Ni2Ag2In5Bi in P3m1, no. 156, at 2 gigapascals by r2SCAN meta-GGA -> relative change in volume ΔV/V_0 -2.754 %
Cr3NbHf2N6 in P3m1, no. 156, at 7.5 gigapascals by DFT (PBEsol) -> relative change in volume ΔV/V_0 -2.589 %
Na3VTe4 in R3m, no. 160, at 6 gigapascals by DFT (PBEsol) -> relative change in volume ΔV/V_0 -16.96 %
NiAs-type niobium(II) sulfide in P6_3/mmc, no. 194, at 5 gigapascals by r2SCAN meta-GGA -> relative change in volume ΔV/V_0 -2.527 %
Re2GaC in P63/mmc, at 5 GPa by r2SCAN meta-GGA -> relative change in volume ΔV/V_0 -1.713 %
BaSrZr2O6 in R3m, at 5 GPa by DFT (PBEsol) -> relative change in volume ΔV/V_0 -2.943 %
Hf6NO in R-3, no. 148, at 3 gigapascals by r2SCAN meta-GGA -> relative change in volume ΔV/V_0 -1.805 %
Sc4RhAu2Ga in R-3m, no. 166, at 1.5 gigapascals by r2SCAN meta-GGA -> relative change in volume ΔV/V_0 -1.267 %
Ru3CuGa4 in R-3m, no. 166, at 8 gigapascals by r2SCAN meta-GGA -> relative change in volume ΔV/V_0 -3.615 %
GdNiO2 in P4/mmm, at 4 GPa by DFT (PBEsol) -> relative change in volume ΔV/V_0 -2.199 %
Mg2Y3 in P4/mmm, no. 123, at 3 gigapascals by r2SCAN meta-GGA -> relative change in volume ΔV/V_0 -6.237 %
Xe in P63/mmc, at 4 GPa by HSE06+D3 -> relative change in volume ΔV/V_0 -40.50 %
NbRu5Al4 in P4/mmm, no. 123, at 1.5 gigapascals by r2SCAN meta-GGA -> relative change in volume ΔV/V_0 -0.653 %
ZrTaSe2Te2 in P-3m1, no. 164, at 1.5 gigapascals by r²SCAN+D3(BJ) -> relative change in volume ΔV/V_0 -3.952 %
urea (CH4N2O) in P-42_1m, no. 113, at 2 gigapascals by HSE06+D3 -> relative change in volume ΔV/V_0 -8.348 %
SnH2F2 in C2/c, no. 15, at 1 gigapascals by r²SCAN+D3(BJ) (remark: doubtful) -> relative change in volume ΔV/V_0 -7.764 %